Computed values

According to hybrid DFT (HSE06), SrAu3 (space group R-3m) has an average DOS within approximately ±0.2 eV of the Fermi level of 0.275 states/eV per atom and an average v<sub>F</sub> of 9.786 10⁵ m/s.
According to DFT (PBEsol), a (001)-cut slab of Cr<sub>2</sub>Rh<sub>5</sub> (~10 Å slab cut parallel to {11-23} of the hexagonal parent structure, with Ni occupying the outermost Rh sites) has an average DOS within approximately ±0.2 eV of the Fermi level of 1.286 states/eV per atom, a spin polarisation of the electronic states near the Fermi level of 5.69 % and a largest atomic spin magnetic moment of 2.505 Bohr magnetons.